At the HSE06 hybrid DFT level, NaGaS2 (P-3m1) (keeping the NaInS2 lattice) shows a computed smallest direct gap of 2.592 eV.

According to r2SCAN meta-GGA, cubic Laves phase TaCr2 (+0.75% biaxial strain parallel to (111)) has a lattice constant a of 6.911 Å, a density of 11.47 g/cm³, a mean distance to the nearest neighbour of 2.569 Å, a shortest distance from Ta to its first shell of neighbours of 2.845 Å, a longest distance from Ta to its first shell of neighbours of 3.001 Å and a strain normal to the (111) plane of -0.753 %. Measurements on unstrained TaCr2 (C15 Cu2Mg type, Fd-3m) find a = 6.961 Å (low-temperature phase). Measurements on unstrained TaCr2 (phase not stated) find a density of 11.23 g/cm³ (X-ray density).

At the HSE06+BSE level, calcium disulfide (I4/mcm) shows a refractive index at 589 nm with excitons of 2.595.

According to HSE06 hybrid DFT, A15 V3Ir (+3.6% biaxial strain parallel to (111)) (remark: without LO-TO splitting) has a top optical phonon of 303 cm⁻¹.

At the HSE06 hybrid DFT level, Ag3NbS4 (P-43m) shows a computed smallest direct gap of 2.941 eV.

According to r²SCAN+SOC, Hf2In2N (R-3m) (external pressure of 8 GPa) has a density of states within about 0.2 eV of the Fermi level of 0.341 states/eV per atom.

According to r2SCAN meta-GGA, In4NSb3 (Pmm2) has a density of 5.987 g/cm³, a mean distance to the nearest neighbour of 2.504 Å, a lattice constant a of 4.334 Å, a lattice constant b of 8.861 Å, a lattice constant c of 6.057 Å and a mean distance from Sb to its 4 nearest neighbours of 2.820 Å.

At the DFT (PBEsol) level, L12 PtNi3 (Pm-3m) shows a density of states within about 0.4 eV of the Fermi level of 1.505 states/eV per atom, a spin polarisation near the Fermi level of -50.60 % and a largest spin moment on one atom of 0.704 μB.

At the DFT-LDA level, Ag2GeSiS4 (Fmm2) shows a computed band gap of 1.04 eV.

At the HSE06 hybrid DFT level, AlVO4 (F-43m) (at 4.5 GPa) shows a lattice constant a of 7.828 Å, a density of 1.965 g/cm³, a mean distance to the nearest neighbour of 1.680 Å, a shortest distance from O to its first shell of neighbours of 1.673 Å, a longest distance from O to its first shell of neighbours of 1.717 Å and a change in volume of -3.789 %.

According to DFT (PBEsol), GaBP2 (P-4m2) has a volume of 15.5 Å³ per atom.

According to HSE12, ScRhCuSi2 (I-4m2) has a density of states within about 0.2 eV of the Fermi level of 0.455 states/eV per atom.

At the HISS level, ordered CdS0.5Se0.5 (I41/amd) (-1.5% biaxial strain parallel to (001)) shows a volume of 21.0 Å³ per atom.

According to r2SCAN meta-GGA, Cu2CdVS2Se2 (Fmm2) has a density of states within about 0.2 eV of the Fermi level of 0.346 states/eV per atom, a spin polarisation near the Fermi level of 98.95 % and a largest spin moment on one atom of 1.310 μB.

At the MACE-MPA-0 (machine-learned potential) level, Ti6Co4CuAg (I4/mmm) shows an energy of formation of -0.26 eV per atom.

At the DFT-LDA level, Pb2Bi2STe4 (R3m) shows a computed smallest direct gap of 0.390 eV.